First-principles data

At the r2SCAN+rVV10 level, initially bare Ru(10-10), after adsorbing 13.1 I per nm² (0.92 nm² cell) (remark: a rebuilt layer, which a real surface needn't reach; from a provisional projection; its electronic state is in doubt; r2SCAN+rVV10's magnetism here may be an artefact) shows a mean I-Ru ICOHP (added I bonded to 3 Ru) of -1.83 eV and a mean I-Ru bond order ICOBI (added I bonded to 3 Ru) of 0.32.
At the r2SCAN+rVV10 level, one Ne atom in non-crystalline SnO2 (at rest in the lowest-energy site of one cell, centered 1.49 Å from the nearest atom of the pristine glass, shortest contact Ne–O 2.38 Å) (remark: a learned potential made the glass; bonds of the glass change) shows a harmonic wavenumber of the guest with the glass held still (highest mode) of 290 cm-1, a harmonic wavenumber of the guest with the glass held still (2nd highest mode) of 170 cm-1 and a harmonic wavenumber of the guest with the glass held still (3rd highest mode) of 120 cm-1.
At the transition-state theory on ωB97M-V//r2SCAN+rVV10 with a CCSD(T) cluster correction level, the reaction SiH3* + H* → SiH2* + H2(g) (elimination from an adsorbed fragment; the group's H leaves with the other site's H) at an atom of a step's edge and a top atom bonded to it (C-SiH3 and Si-H) on otherwise hydrogen-covered (0001) face of 4H-SiC with bilayer steps (2.62 nm² surface cell) (remark: not checked against measurements) shows a log10 of the rate constant of crossing the barrier in s⁻¹ (from the start of the path, 1100 °C) of 1.0, a log10 of the rate constant of crossing the barrier in s⁻¹ (from the start of the path, 1350 °C) of 3.0 and a log10 of the rate constant of crossing the barrier in s⁻¹ (from the start of the path, 1600 °C) of 4.4.
According to rev-vdW-DF2, the reaction Al(N(CH3)2)(acac)* → Al(N(CH3)2)* + acac* on Al-terminated Ni2Al3(10-11) (acac: acetylacetonate) (remark: this method missed its lab check) has an activation barrier from the adsorbed reactant of 1.21 eV.
According to RPBE on r2SCAN geometries, one impact of a neutral 50 eV Ar atom on fluorinated monoclinic HfO2(-111) surface with 18.3 F atoms per nm² (incident at 75° from the normal, on a line that passes 1.62 Å from F 0.6 Å above the top and 1.93 Å from F 1.8 Å above the top, slab at 0 K, at the moment of the greatest force on the projectile) (remark: not checked against measurements; one trajectory, not a mean) has a potential energy (relative to the slab at rest and the projectile far away) of 8.48 eV.
According to r2SCAN+rVV10//rev-vdW-DF2, the reaction Ru(EtCp)2* → Ru(cyclo[C(CHCH3)CHCHCHCH])(EtCp)* + H* on Al-terminated RuAl(100) precovered with 1.9 CH3CH(CH2)CH3 per nm² (surface cell area 1.61 nm²) (remark: the same calculation in rev-vdW-DF2 missed its lab check on clean surfaces' barriers) has an activation barrier from the adsorbed reactant of 1.28 eV and an energy of the transition state less that on the clean surface, both relative to the gas of -0.33 eV.
According to HSE06 on r2SCAN+rVV10 geometries, HfO2:Al,V (9.38 and 9.38 cat%, respectively) in the monoclinic P21/c phase (stress-free, Hf26Al3V3O64 SQS supercell, one configuration) (remark: not checked against measurements) has an energy relative to the polar Pca21 phase of -73.5 meV per formula unit.
According to r2SCAN + T-matrix, a tungsten-for-aluminum substitution (W_Al) in zincblende AlP [No. 216] (charge state +1, 2 unpaired electrons) (remark: not checked against measurements; the defect's scattering is probably a little low; a charged defect's resonance can depend on the cell's size; leaves out scattering by the defect's spin or reorientation) has a lowest resonant phonon-scattering frequency (sharp or broad, from the scattering phase shifts) of 2.4 THz.
According to PBEsol ΔSCF on r2SCAN+rVV10 geometries, a surface Zn atom (bonded to 3 O, and to Cl of the adsorbate; level with the adsorbate-free surface's top heavy atom) beside reacted BCl3 (split into BCl2 (on O and Zn) and Cl (on Zn)) on bare wurtzite ZnO(10-10) (coverage 0.75 per nm²) (remark: its lab check passed, but had no case like this; its calibration, in a metal, may not carry over; other products may be lower) has a core-level Zn 2p3/2 binding energy (from the vacuum level of the adsorbate-free surface, calibrated to one measured line) of 1026.32 eV.
At the PW6B95-D3(BJ)//ωB97X-D3(BJ) level, the gas-phase protolysis Sc(Me-amd)Cp2 + CH3OH → Sc(CH3O)Cp2 + HMe-amd (HMe-amd: N,N'-dimethylacetamidine, Me-amd: N,N'-dimethylacetamidinate) (remark: the same calculation in ωB97M-V missed its lab check on activation energies; the saddle lies below the separated products) shows an activation enthalpy at 298 K (from separated reactants, singlet path) of -14.9 kJ/mol.
According to ωB97M-V/SMD//B3LYP-D4, Si-N bond breaking in silicon nitride (modeled by the cluster Si(NHSiH3)(NH2)2-NH2) by an aqueous etchant of HF plus HCl (microsolvated by 3 additional H2O, c(preassociated etchant) = 1 mol/L, associative path) (remark: this method missed its lab check) has a Gibbs energy of the reactant complex relative to the separated reactants (25 °C) of -37.8 kJ/mol, a Gibbs energy of the first transition state relative to the separated reactants (Si-O forms, 25 °C) of -23.3 kJ/mol, a Gibbs energy of the first intermediate relative to the separated reactants (adduct, 25 °C) of -47.6 kJ/mol, a Gibbs energy of the second intermediate relative to the separated reactants (adduct, 25 °C) of -51.8 kJ/mol, a Gibbs energy of the third intermediate relative to the separated reactants (adduct, 25 °C) of -90.0 kJ/mol and a Gibbs energy of the fourth intermediate relative to the separated reactants (adduct, 25 °C) of -90.0 kJ/mol.
According to DFT-r2SCAN, the boron–boron complex (B_Ga–B_Ga) in gallium nitride GaN (charge +1, C1 symmetry, local vibrational mode: the 7th highest of 13 found about its light atoms, in a phonon gap) (remark: its lab check passed, but had no case like this; further local modes may be missing) has a harmonic wavenumber of 488 cm-1 and a harmonic wavenumber (¹⁰B in place of ¹¹B at both of the defect's B) of 492 cm-1.
According to B3LYP-D4/C-PCM, the third intermediate in the aqueous cleavage of the Si-N bond of Si(NH2)F2-NHSiH3 (a cluster model of silicon nitride) by HF with H3PO4 (3 further explicit waters, etchant at 1 mol/L, its parts already together, associative path; at this point: adduct) has a Si-N distance (bond to the leaving group) of 1.926 Å, a Si-O distance (new bond) of 1.755 Å and an angle between the new bond and the bond to the leaving group of 91 degrees.
At the r2SCAN+rVV10 on rev-vdW-DF2 geometries level, an ordered monolayer of the thiol C12H23F3S (R-SH → RS* + H*, R = 12,12,12-trifluorododecyl, H* on a surface anion) on clean rutile TiO2(110) (molecules packed at 3.92 per nm², 3 to a cell) (remark: this kind of calculation missed its lab check; sensitive to the slab's thickness; such changes were mostly too negative; not every molecule is bonded to the surface; protons moved, so the layer isn't quite the equation's product) shows a change in work function on coating (the step in the vacuum level, with no band bending) of 1.37 eV.
According to r2SCAN+rVV10, Pca2₁ HfO2 with 3.12% La on cation sites and 1.56% H on anion sites (no applied stress, Hf31LaO63H quasirandom supercell (one configuration), homogeneous reversal via polar-spacer layer interchange) (remark: not checked against measurements; another path to the same state is lower) has a switching barrier of 91.5 meV per formula unit.
At the RPBE on rescaled r2SCAN geometries level, the V_Si–B complex in orthorhombic nickel silicide Ni2Si [No. 62] (B coordinated by 9 Ni, vacancy formation energy included, referenced to α-rhombohedral B and elemental Si) (remark: not checked against measurements) shows a solution energy (without zero-point energy) of 1.24 eV.
At the rev-vdW-DF2//r2SCAN+rVV10 level, the ligand transfer F* + HI → I* + HF, which hands I to a top Al atom (originally bonded to 2 O and 2 F) on fluorinated α-Al2O3(0001), with 10.2 F per nm² (1.37 nm² cell) (remark: r2SCAN+rVV10 missed its lab check on barriers; a lower path may exist; a more strongly bound state lies off this path; the starting site has a lower form) shows an overall barrier (largest rise from any state to a later one, desorption included) of 0.52 eV.
According to LAK ΔSCF on r2SCAN geometries, the nearest metal to an H on metal at an O vacancy holding one H (charge +1) in a-In–Ga–Zn–O with cation ratio In:Ga:Zn = 5:1:6 (remark: not checked against measurements; a learned potential made the glass; some sites include a lasting rearrangement of the glass) has a scatter (1σ) of the core-level In 3d binding-energy shift (over 7 sites where that is In) of 0.13 eV and a scatter (1σ) of the core-level Zn 2p binding-energy shift (over 8 sites where that is Zn) of 0.12 eV.
According to optB86b-vdW, antiparallel bilayer PtS2 sliding from AbC AcB to AbC BaC stacking (at 1 GPa vertical pressure, sites listed from the bottom up, capitals for anions) (remark: not checked against measurements) has a peak interlayer shear stress of 770 MPa.
At the rev-vdW-DF2 level, RhF6_ad on the RhAl(110) facet terminated by both Al and Rh and already bearing F adatoms at an areal density of 9.9 nm⁻² (surface cell area 1.01 nm²) (remark: the surface itself rearranges; the layer rearranges into a lower form than its reference; an adsorbed state may be short-lived; it may split as it lands; the layer has a lower arrangement that the search missed; the search may have missed a lower arrangement of the layer; may include a further rebuilding of the surface) shows a net Bader charge on the adsorbate of -2.69 e, a work function change on adsorption of 0.41 eV and a highest harmonic wavenumber of the adsorbate of 628 cm-1.
At the HSE06 on r2SCAN+rVV10 geometries level, polar orthorhombic (Pca21) Hf0.5Zr0.5O2 with Er on 6.25% of the cation sites and compensating vacancies on 1.56% of the O sites ((111) film at 0% biaxial strain, one quasi-random Hf15Zr15Er2O63 cell, uniform polarization reversal with oxygen crossing the cation planes, through Pbcm) (remark: 4f levels left out) shows a calculated band gap (at the transition state) of 4.88 eV.
According to TASK, a Si vacancy close to the interface of a Si0.5Ge0.5 epilayer pseudomorphically strained to Si(001) (site with 4 bonded Si neighbours, 4.8 Å into Si from interface 1) (remark: one site in one model; a nearby site is lower; a lower state of another sort isn't counted; the same calculation in HSE06 missed its lab check) has an effective correlation energy U (charge +1) of 0.08 eV.
According to rev-vdW-DF2//r2SCAN+rVV10, the reaction Ga(C2H5)3(g) → Ga(C2H5)2* + C2H5* (dissociative adsorption; the two halves go to the two atoms of one dimer) at whichever two nearby dimer atoms give the lowest path (bare Ge and bare Ge) on clean Ge(001)-2x1 (2.56 nm² surface cell) (remark: not checked against measurements) has an adsorption energy before reaction (negative if bound) of -1.04 eV, a reaction energy (from the separated reactants to the product) of -1.96 eV and a reaction energy (from the separated reactants to the product, at the best site found) of -2.05 eV.
According to optB88-vdW//rev-vdW-DF2, the reaction H2* → 2 H* on Si-terminated NiSi2(111) precovered with 13.0 Ni per nm² (1.15 nm² cell) (remark: the same calculation in rev-vdW-DF2 missed its lab check on clean surfaces' barriers; it binds differently on the clean surface) has an energy of the transition state less that on the clean surface, both relative to the gas of -0.69 eV.
According to ωB97X-D3(BJ), the transition state of the gas-phase protolysis Ir(acac)(cod) + H2O2 → Ir(OOH)(cod) + Hacac (singlet path; Hacac: acetylacetone (enol), acac: acetylacetonate, cod: 1,5-cyclooctadiene) has a H-O distance (forming bond) of 1.59 Å and a H-O Mayer bond order (forming bond) of 0.12.
At the HISS level, H_i near the a-Al2O3/1L-MoS2 interface (0.1 Å into the monolayer MoS2 from interface 2, bonded to 1 O at charge +1, bonded to 1 Al at charge -1, Fermi level at the VBM of monolayer MoS2, against H2 molecules) (remark: one site in one model; includes a wider rearrangement of the stack; not converged with the cell's size; not checked against measurements) shows a formation energy (charge 0) of 0.35 eV.
According to DFT-PBEsol, V solute atom at a CSL interface of Cu(111) and Ru(0001) (area per solute 0.72 nm², surface cell ratio 13:12, relative rotation 16.1°, residual Ru strain -2.7% / -2.7%) (remark: the same calculation in r2SCAN missed its lab check; an idealized interface, with no sites tried inside the Ru; the conductor would break within itself first) has a Rice-Wang change in the work of separation per solute atom (negative if embrittling) (solute on the Cu fracture surface) of 1.00 eV.
According to PBEsol ΔSCF on HSE06 geometries, a Zr atom (bonded to 6 O at 2.02 to 2.52 Å and 1 F at 2.12 Å; bonded to the added F; 1.4 Å into the orthorhombic Hf0.5Zr0.5O2 from the interface) at an O vacancy with added F (charge +1; 0.4 Å into the orthorhombic Hf0.5Zr0.5O2 from the interface) in a stack of Hf0.5Zr0.5O2 (orthorhombic, (100) orientation) on SiO2 (amorphous) (remark: atoms' shifts narrowly missed their lab check; one small model of the interface; the alloy is an ordered stand-in) has a core-level Zr 3d binding-energy shift (relative to the same atom without the defect) of 0.42 eV, an initial-state part of the Zr 3d shift (relative to the same atom without the defect) of 0.40 eV and a final-state (screening) part of the Zr 3d shift (relative to the same atom without the defect) of 0.02 eV.
At the LAK on r2SCAN geometries level, an O atom (bonded to 4 In; 3.93 Å from the defect) at interstitial H (charge +1; as a hydroxyl; nearest metals Ga at 2.4 Å, In at 2.6 Å, In at 2.7 Å, In at 2.9 Å and In at 3.1 Å) in indium gallium oxide (amorphous, 3 In per 1 Ga) (remark: such values missed their lab check; a learned potential made the glass) shows a quadrupole coupling C_Q of ¹⁷O of 2.74 MHz.
According to rev-vdW-DF2, the dissociation of adsorbed COOH into adsorbed CO2 and H on Si/Ti-terminated C54 TiSi2(131) (a < b < c setting) (remark: this method missed its lab check) has an activation barrier from the adsorbed reactant of 0.43 eV.
At the r2SCAN+rVV10 level, one Ar atom in non-crystalline Y2O3 (at rest in the lowest-energy site of one cell, centered 2.14 Å from the nearest atom of the pristine glass, shortest contact Ar–Y 2.73 Å) (remark: a learned potential made the glass; bonds of the glass change) shows a Bader charge of Ar of -0.05 e, a largest displacement of an atom of the glass of 0.92 Å and a strain energy of the glass of 0.60 eV.
At the LAK on r2SCAN geometries level, an O atom (bonded to 3 In and 1 Ga; to 2 In and 1 Ga without the defect; 2.43 Å from the defect) at interstitial H (charge -1; as H on metal; nearest metals Zn at 1.9 Å, Ga at 2.0 Å, In at 2.1 Å, In at 3.1 Å and In at 3.1 Å) in a-In–Ga–Zn–O with cation ratio In:Ga:Zn = 10:1:1 (remark: such values missed their lab check; a learned potential made the glass; usually not the lowest form at this charge) shows a quadrupole coupling C_Q of ¹⁷O of 1.97 MHz.